Relaxed structures from a DFT study of F on C's site at the Si core of the 90° Shockley partial in SiC (F-43m)

They can include metastable forms and reference structures, such as a clean host or a free molecule. Learned potentials proposed many of the starting structures, and made any amorphous part.

The defect in the dipole's cell (C287FSi288, charge +1), relaxed in r2SCAN:
576
Lattice="15.0888 -15.1411 0.0158 16.9147 15.1411 -0.0209 0 0 12.3218" pbc="T T T"
C 8.442 -7.893 0.007
C 19.139 -7.873 0.007
Si 15.608 -7.256 0.006
Si 20.907 -7.255 0.007
C 15.642 -5.364 0.009
C 20.927 -5.382 0.012
Si 22.699 -4.785 0.027
Si 12.084 -4.715 0.005
Si 17.431 -4.735 0.008
C 22.752 -2.9 0.028
C 27.846 -2.916 0.007
C 12.168 -2.812 0.022
C 17.534 -2.846 0.009
Si 14.016 -2.196 0.02
Si 19.334 -2.222 -0.001
C 2.628 -0.31 0.021
C 14.237 -0.309 0.046
Si 16.067 0.325 0.016
C 16.266 2.211 0.012
C 27.271 2.156 0.002
C 11.067 2.34 0.009
Si 18.074 2.84 0.003
Si 12.823 2.902 0.014
C 18.15 4.731 0.005
C 23.548 4.676 0.026
C 12.863 4.765 0.015
Si 19.947 5.349 0.006
Si 25.351 5.32 -0.002
Si 9.347 5.39 -0.006
Si 14.628 5.379 0.01
C 9.34 7.242 0.004
C 19.963 7.248 0
C 14.634 7.255 0.01
Si 11.104 7.855 0.025
Si 16.399 7.887 0.001
Si 21.751 7.877 0
C 16.362 9.774 -0.006
C 21.726 9.781 -0.013
Si 12.827 10.357 0.007
Si 18.124 10.407 -0.013
Si 10.924 0.495 0.125
Si 23.544 2.75 0.064
C 11.081 9.716 0.051
Si 24.523 -2.323 0.172
C 25.058 -0.499 0.606
Si 8.774 0.54 0.835
C 26.592 -0.493 1.314
C 9.385 -2.788 1.432
C 13.058 -12.936 1.541
Si 14.819 -12.297 1.545
C 14.741 -10.407 1.544
C 20.04 -10.379 1.534
Si 11.132 -9.811 1.546
Si 16.509 -9.773 1.545
C 11.13 -7.892 1.54
C 16.492 -7.886 1.546
C 21.778 -7.886 1.543
Si 7.539 -7.256 1.548
Si 12.929 -7.257 1.545
Si 18.262 -7.252 1.547
C 12.962 -5.353 1.548
C 18.291 -5.371 1.548
C 7.541 -5.325 1.533
Si 9.367 -4.716 1.488
Si 14.771 -4.731 1.55
C 20.147 -2.871 1.545
C 3.819 -2.822 1.539
Si 5.591 -2.162 1.532
Si 16.692 -2.206 1.547
C 22.17 -0.383 1.492
C 16.925 -0.32 1.537
Si 18.755 0.309 1.505
Si 30.178 0.311 1.506
C 3.276 2.224 1.529
C 18.956 2.196 1.534
C 8.459 2.255 1.468
Si 26.271 2.722 1.549
Si 20.792 2.799 1.536
Si 4.999 2.89 1.518
Si 10.209 2.948 1.547
C 20.843 4.703 1.543
C 26.244 4.661 1.534
C 10.216 4.792 1.547
Si 6.701 5.399 1.515
Si 17.272 5.366 1.545
C 22.662 7.24 1.544
C 17.288 7.257 1.542
Si 19.067 7.885 1.538
C 19.036 9.782 1.53
Si 15.463 10.396 1.535
Si 20.812 10.419 1.522
C 15.373 12.281 1.52
Si 17.111 12.93 1.516
C 16.896 14.821 1.511
Si 23.547 -7.29 1.556
C 23.542 -5.444 1.563
Si 20.066 -4.754 1.551
Si 25.291 -4.835 1.629
C 14.872 -2.838 1.556
Si 21.923 -2.273 1.558
Si 26.966 -2.328 1.554
Si 11.298 -2.156 1.557
C 5.38 -0.268 1.595
Si 3.501 0.339 1.554
Si 13.427 0.34 1.613
C 13.627 2.225 1.565
Si 15.417 2.85 1.554
C 15.49 4.737 1.551
Si 22.651 5.317 1.564
Si 11.99 5.385 1.555
C 11.987 7.246 1.563
Si 13.748 7.876 1.552
C 13.714 9.752 1.55
C 25.263 -2.993 1.717
C 11.593 -0.275 1.687
C 24.384 2.104 1.656
Si 23.919 0.23 1.87
F 8.373 -0.637 2.074
Si 8.438 -2.36 2.96
C 29.282 -0.336 3.005
Si 21.338 0.266 3.022
Si 27.404 0.264 2.96
Si 7.596 2.935 3.031
C 7.592 4.791 3.042
C 15.725 -12.928 3.082
Si 17.474 -12.288 3.086
C 12.052 -10.424 3.083
C 17.401 -10.405 3.084
Si 13.836 -9.784 3.083
Si 19.154 -9.764 3.081
C 8.44 -7.894 3.089
C 13.823 -7.888 3.083
C 19.134 -7.891 3.084
Si 15.608 -7.258 3.085
Si 20.897 -7.274 3.084
Si 10.236 -7.248 3.078
C 15.644 -5.367 3.087
C 20.903 -5.418 3.09
C 10.254 -5.315 3.061
Si 22.669 -4.844 3.097
Si 6.619 -4.707 3.078
Si 12.081 -4.709 3.087
Si 17.431 -4.736 3.087
C 22.675 -3.019 3.093
C 27.85 -2.9 3.102
C 12.156 -2.807 3.102
C 17.532 -2.849 3.087
C 6.593 -2.744 3.067
Si 2.869 -2.2 3.077
Si 14.02 -2.193 3.099
Si 19.324 -2.225 3.083
C 2.645 -0.31 3.075
C 14.275 -0.309 3.124
C 19.542 -0.337 3.062
Si 0.835 0.323 3.061
Si 16.094 0.325 3.092
C 16.28 2.211 3.088
C 21.657 2.154 3.098
C 27.246 2.162 3.061
C 5.859 2.322 3.069
C 11.027 2.317 3.108
Si 18.084 2.839 3.079
Si 29.036 2.816 3.055
Si 12.803 2.887 3.105
C 18.156 4.732 3.082
C 23.545 4.676 3.126
C 12.854 4.758 3.099
Si 19.953 5.35 3.083
Si 25.352 5.317 3.082
Si 9.347 5.411 3.084
Si 14.625 5.375 3.092
C 9.34 7.259 3.088
C 14.632 7.253 3.09
C 19.97 7.255 3.078
Si 11.109 7.855 3.109
Si 16.398 7.886 3.083
Si 21.761 7.883 3.079
C 11.091 9.705 3.133
C 16.362 9.773 3.076
C 21.743 9.804 3.066
Si 12.828 10.362 3.096
Si 18.124 10.406 3.069
C 18.03 12.296 3.057
Si 14.467 12.918 3.052
Si 6.129 0.481 3.195
Si 23.532 2.752 3.185
Si 24.356 -2.347 3.27
Si 10.768 0.48 3.276
C 23.842 -0.513 3.734
Si 8.373 0.542 4.317
C 22.303 -0.502 4.408
C 26.734 -0.38 4.545
C 13.044 -12.939 4.616
Si 14.814 -12.301 4.62
C 14.738 -10.41 4.623
C 20.039 -10.37 4.626
Si 11.151 -9.787 4.624
Si 16.507 -9.775 4.623
C 11.14 -7.877 4.617
C 16.489 -7.888 4.625
C 21.781 -7.881 4.624
Si 12.936 -7.251 4.622
Si 18.26 -7.255 4.624
Si 23.548 -7.277 4.644
Si 7.542 -7.25 4.631
C 12.969 -5.352 4.621
C 18.286 -5.376 4.628
C 23.544 -5.424 4.65
C 7.542 -5.312 4.621
Si 20.06 -4.767 4.627
Si 9.354 -4.681 4.599
Si 14.775 -4.73 4.627
C 20.133 -2.893 4.626
C 3.812 -2.834 4.612
C 14.88 -2.84 4.63
C 9.363 -2.671 4.562
Si 21.905 -2.329 4.615
Si 26.96 -2.27 4.632
Si 5.572 -2.157 4.624
Si 16.697 -2.204 4.627
Si 11.306 -2.13 4.644
C 5.237 -0.283 4.643
C 16.931 -0.318 4.627
Si 3.46 0.336 4.62
Si 18.739 0.314 4.608
Si 30.158 0.309 4.563
C 3.273 2.226 4.611
C 13.643 2.229 4.639
C 18.947 2.203 4.622
C 8.457 2.381 4.582
Si 20.775 2.816 4.624
Si 26.341 2.803 4.634
Si 4.997 2.903 4.615
Si 15.429 2.852 4.63
Si 10.208 2.974 4.64
C 15.496 4.739 4.63
C 20.838 4.717 4.628
C 26.28 4.708 4.617
C 10.224 4.816 4.631
Si 22.646 5.332 4.647
Si 6.705 5.4 4.597
Si 11.995 5.397 4.641
Si 17.277 5.366 4.624
C 11.992 7.254 4.647
C 17.29 7.257 4.622
C 22.662 7.252 4.625
Si 13.753 7.878 4.632
Si 19.069 7.884 4.619
C 13.719 9.75 4.63
C 19.037 9.779 4.609
Si 15.465 10.401 4.615
Si 20.811 10.415 4.609
C 15.373 12.289 4.598
Si 17.113 12.933 4.594
C 16.897 14.824 4.572
Si 25.301 -4.822 4.688
C 25.278 -2.971 4.742
C 11.616 -0.258 4.743
Si 13.452 0.346 4.671
C 24.558 2.14 4.741
Si 24.989 0.258 4.954
C 7.867 -0.265 5.987
C 10.265 -5.315 6.133
Si 8.313 -2.117 6.09
C 19.63 -0.339 6.108
C 29.365 -0.338 6.119
Si 0.823 0.322 6.147
Si 21.511 0.258 6.052
Si 27.569 0.263 6.078
C 21.689 2.156 6.14
C 5.886 2.262 6.143
Si 29.047 2.828 6.148
Si 7.591 2.957 6.121
C 7.581 4.807 6.141
C 21.733 9.789 6.149
C 18.035 12.3 6.138
Si 14.472 12.91 6.139
C 15.717 -12.927 6.16
Si 17.465 -12.286 6.161
C 12.057 -10.416 6.165
C 17.4 -10.398 6.162
Si 13.839 -9.78 6.165
Si 19.151 -9.742 6.158
C 8.443 -7.885 6.171
C 13.824 -7.883 6.164
C 19.139 -7.87 6.163
Si 15.609 -7.255 6.166
Si 20.908 -7.252 6.165
Si 10.239 -7.243 6.153
C 15.643 -5.363 6.169
C 20.927 -5.38 6.171
Si 22.7 -4.783 6.189
Si 6.6 -4.698 6.165
Si 12.09 -4.711 6.157
Si 17.432 -4.734 6.168
C 22.751 -2.899 6.189
C 27.847 -2.912 6.168
C 6.531 -2.801 6.151
C 12.183 -2.818 6.158
C 17.535 -2.844 6.168
Si 2.877 -2.196 6.161
Si 14.034 -2.192 6.169
Si 19.335 -2.221 6.159
C 2.639 -0.308 6.163
C 14.305 -0.31 6.183
Si 16.1 0.326 6.165
Si 6.087 0.373 6.158
C 16.282 2.214 6.17
C 27.271 2.157 6.162
C 11.084 2.368 6.174
Si 18.083 2.844 6.162
Si 23.545 2.753 6.226
Si 12.836 2.913 6.178
C 18.155 4.734 6.166
C 23.549 4.68 6.187
C 12.874 4.777 6.178
Si 25.352 5.324 6.161
Si 9.345 5.413 6.167
Si 14.636 5.386 6.172
Si 19.951 5.353 6.167
C 9.34 7.259 6.17
C 14.64 7.262 6.171
C 19.968 7.253 6.161
Si 11.106 7.864 6.189
Si 16.403 7.891 6.163
Si 21.756 7.883 6.164
C 11.082 9.724 6.213
C 16.365 9.778 6.156
Si 12.829 10.361 6.169
Si 18.128 10.41 6.15
Si 24.522 -2.321 6.334
Si 10.941 0.52 6.332
C 25.057 -0.498 6.767
Si 8.84 0.522 7.341
C 26.592 -0.491 7.475
C 9.411 -2.734 7.586
C 8.456 2.33 7.639
C 13.057 -12.935 7.7
Si 14.819 -12.296 7.702
C 14.742 -10.406 7.704
C 20.032 -10.36 7.689
Si 11.133 -9.807 7.705
Si 16.509 -9.771 7.704
C 11.13 -7.884 7.697
C 16.492 -7.884 7.706
C 21.775 -7.873 7.706
Si 12.93 -7.253 7.704
Si 18.263 -7.25 7.706
Si 23.545 -7.282 7.721
Si 7.544 -7.236 7.713
C 18.291 -5.368 7.709
C 23.541 -5.438 7.727
C 7.55 -5.299 7.697
C 12.962 -5.35 7.704
Si 20.066 -4.753 7.712
Si 9.364 -4.661 7.658
Si 14.771 -4.729 7.709
C 20.146 -2.869 7.707
C 3.827 -2.814 7.704
C 14.873 -2.835 7.716
Si 21.922 -2.272 7.72
Si 26.966 -2.326 7.716
Si 16.695 -2.203 7.708
Si 5.608 -2.141 7.713
Si 11.34 -2.146 7.689
C 22.168 -0.382 7.655
C 5.336 -0.255 7.735
C 16.938 -0.317 7.7
Si 3.482 0.345 7.701
Si 13.513 0.334 7.736
Si 18.762 0.311 7.668
Si 30.179 0.312 7.663
C 3.263 2.23 7.683
C 13.654 2.225 7.717
C 18.961 2.199 7.696
Si 26.271 2.724 7.71
Si 20.796 2.803 7.698
Si 4.98 2.914 7.668
Si 15.431 2.854 7.713
Si 10.206 2.962 7.703
C 15.499 4.74 7.711
C 20.847 4.708 7.705
C 26.245 4.664 7.695
C 10.223 4.808 7.712
Si 22.654 5.325 7.726
Si 6.695 5.416 7.675
Si 11.993 5.391 7.716
Si 17.278 5.37 7.706
C 11.991 7.251 7.724
C 17.292 7.261 7.704
C 22.668 7.25 7.705
Si 13.75 7.879 7.712
Si 19.072 7.89 7.7
C 13.715 9.754 7.711
C 19.042 9.787 7.692
Si 15.464 10.398 7.696
Si 20.82 10.429 7.689
C 15.373 12.283 7.68
Si 17.111 12.931 7.676
C 16.896 14.822 7.663
Si 25.291 -4.832 7.791
C 11.771 -0.295 7.773
C 24.384 2.106 7.817
C 25.263 -2.99 7.879
Si 23.918 0.231 8.032
C 9.116 -0.284 9.034
Si 27.405 0.264 9.121
C 15.717 -12.927 9.242
Si 17.465 -12.285 9.244
C 12.053 -10.423 9.242
C 17.397 -10.402 9.244
Si 13.837 -9.783 9.243
Si 19.15 -9.757 9.241
C 8.443 -7.888 9.249
C 13.823 -7.885 9.244
C 19.132 -7.887 9.247
Si 15.608 -7.256 9.246
Si 20.895 -7.27 9.248
Si 10.237 -7.238 9.235
C 15.642 -5.364 9.249
C 10.256 -5.308 9.217
Si 12.079 -4.705 9.245
Si 17.43 -4.735 9.25
Si 6.65 -4.642 9.242
C 6.648 -2.669 9.234
Si 2.864 -2.199 9.236
Si 19.322 -2.224 9.246
Si 8.602 -2.107 9.159
C 2.623 -0.307 9.225
C 19.54 -0.335 9.229
C 29.284 -0.335 9.165
Si 0.823 0.323 9.218
Si 21.338 0.268 9.186
C 11.02 2.241 9.234
C 27.247 2.162 9.222
C 5.816 2.365 9.218
Si 18.088 2.841 9.242
Si 29.037 2.817 9.215
Si 12.795 2.861 9.249
Si 7.572 2.963 9.175
C 18.159 4.735 9.244
C 7.58 4.811 9.209
Si 25.353 5.322 9.242
Si 9.343 5.409 9.244
Si 14.621 5.367 9.25
Si 19.957 5.356 9.244
C 19.977 7.263 9.239
Si 16.397 7.883 9.243
Si 21.771 7.901 9.241
C 16.36 9.771 9.236
C 21.763 9.827 9.228
Si 18.123 10.406 9.23
C 18.026 12.295 9.217
Si 14.466 12.918 9.213
C 20.902 -5.415 9.253
Si 22.668 -4.842 9.26
C 22.674 -3.018 9.255
C 27.85 -2.901 9.263
C 12.161 -2.805 9.26
C 17.528 -2.847 9.251
Si 14.023 -2.189 9.26
C 14.299 -0.306 9.29
Si 16.105 0.325 9.259
Si 10.876 0.351 9.265
Si 5.991 0.514 9.326
C 16.285 2.213 9.251
C 21.657 2.155 9.261
Si 23.533 2.754 9.347
C 12.848 4.739 9.254
C 23.546 4.679 9.287
C 14.63 7.247 9.25
C 9.339 7.259 9.252
Si 11.108 7.853 9.269
C 11.091 9.704 9.295
Si 12.827 10.361 9.257
Si 24.355 -2.346 9.432
C 23.842 -0.513 9.896
Si 8.079 0.519 10.305
C 22.303 -0.502 10.57
C 26.736 -0.38 10.706
Si 30.157 0.309 10.725
C 8.435 2.315 10.704
C 16.896 14.824 10.736
C 13.043 -12.939 10.778
Si 14.812 -12.302 10.783
C 14.737 -10.41 10.785
C 20.031 -10.363 10.792
Si 11.152 -9.787 10.783
Si 16.506 -9.775 10.786
C 11.141 -7.879 10.774
C 16.489 -7.888 10.787
C 21.779 -7.881 10.79
Si 18.259 -7.256 10.788
Si 23.547 -7.28 10.806
Si 7.542 -7.243 10.789
Si 12.935 -7.249 10.784
C 18.285 -5.377 10.79
C 23.544 -5.427 10.812
C 7.548 -5.309 10.781
C 12.966 -5.348 10.785
Si 20.059 -4.767 10.79
Si 25.3 -4.824 10.849
Si 9.364 -4.681 10.765
Si 14.772 -4.728 10.791
C 20.133 -2.893 10.789
C 3.805 -2.835 10.77
C 9.405 -2.752 10.753
C 14.872 -2.836 10.8
Si 21.905 -2.328 10.777
Si 26.96 -2.272 10.793
Si 11.294 -2.159 10.813
Si 16.691 -2.204 10.794
Si 5.567 -2.147 10.761
C 5.15 -0.282 10.797
C 16.92 -0.318 10.803
Si 3.41 0.336 10.784
Si 13.436 0.342 10.821
Si 18.733 0.314 10.777
C 3.253 2.228 10.774
C 13.633 2.223 10.797
C 18.944 2.203 10.786
Si 15.422 2.849 10.788
Si 20.773 2.816 10.786
Si 26.342 2.803 10.794
Si 4.973 2.914 10.771
Si 10.193 2.905 10.764
C 15.491 4.735 10.79
C 20.838 4.717 10.789
C 26.281 4.707 10.777
C 10.216 4.768 10.779
Si 22.646 5.334 10.808
Si 6.698 5.402 10.76
Si 11.985 5.374 10.795
Si 17.274 5.364 10.784
C 11.986 7.238 10.805
C 17.288 7.255 10.782
C 22.663 7.253 10.786
Si 13.747 7.869 10.792
Si 19.068 7.883 10.779
C 13.716 9.743 10.79
C 19.035 9.778 10.769
Si 15.462 10.397 10.775
Si 20.811 10.417 10.765
C 15.37 12.286 10.759
Si 17.11 12.931 10.755
C 25.278 -2.973 10.903
C 11.582 -0.275 10.866
C 24.559 2.14 10.901
Si 24.99 0.258 11.115
C 7.779 -0.314 11.941
Si 8.302 -2.169 12.188
Si 21.51 0.257 12.213
Si 27.57 0.262 12.239
C 15.715 -12.928 12.326
Si 17.464 -12.287 12.329
C 12.056 -10.417 12.326
C 17.399 -10.4 12.328
Si 13.838 -9.78 12.327
Si 19.151 -9.746 12.328
C 13.823 -7.883 12.326
Si 10.241 -7.258 12.314
C 10.271 -5.346 12.294
Si 6.593 -4.714 12.316
C 6.516 -2.818 12.304
Si 2.87 -2.198 12.317
C 19.628 -0.34 12.272
C 29.365 -0.339 12.282
Si 0.817 0.321 12.318
Si 6.031 0.353 12.286
C 5.874 2.248 12.293
C 21.688 2.154 12.302
Si 29.047 2.827 12.31
Si 7.579 2.934 12.254
C 7.584 4.782 12.297
C 18.03 12.297 12.298
Si 14.472 12.908 12.301
